At the PW6B95-D3(BJ)//ωB97X-D3(BJ) level, the homogeneous gas reaction in which MoF5 and SiH(CH3)3 swap ligands to yield MoHF4 and SiF(CH3)3 (remark: not checked against measurements) shows a ΔH_rxn at 298 K of -64.9 kJ mol⁻¹.